monoclinic Al5P2As2Sb in Cm, substitutional germanium impurity at the phosphorus site (site 1 of 2), 1 in 10 / HSE06 / computed widest gap near the Fermi level: 1.280 eV / computed gap between filled and empty levels: 0.000 eV
Sn2HfF8, sheet / BLYP / computed widest gap near the Fermi level: 4.845 eV / computed gap between filled and empty levels: 4.845 eV
rhombohedral In2LaCsBr6 in R3 / GW (G0W0 from r2SCAN) / computed widest gap near the Fermi level: 4.697 eV / computed gap between filled and empty levels: 4.697 eV
tetragonal ZnCd2MgSe4 in P-42m, neutral magnesium-on-zinc antisite defect, 32-atom cell / r2SCAN / computed widest gap near the Fermi level: 1.796 eV / computed gap between filled and empty levels: 1.796 eV
tetragonal SnGe4SiN8 in I-4, substitutional indium impurity at the germanium site, 1 in 8 / HSE06 / computed widest gap near the Fermi level: 1.324 eV / computed gap between filled and empty levels: 1.321 eV / net spin moment of the cell: 1 μB / largest spin moment on one atom: 0.489 μB
trigonal Pb2K2Ge2O7 in P-3, substitutional cesium impurity at the potassium site, 1 in 6 / HSE06 / computed widest gap near the Fermi level: 4.271 eV / computed gap between filled and empty levels: 4.271 eV
rhombohedral Hg4MgTe5 in R3m, neutral magnesium-site vacancy, 40-atom cell / HSE06 / computed widest gap near the Fermi level: 0.343 eV / computed gap between filled and empty levels: 0.000 eV
hexagonal Mo2WSe2Te4 in P-6m2 / DD-RSH-CAM / computed widest gap near the Fermi level: 0.788 eV / computed gap between filled and empty levels: 0.788 eV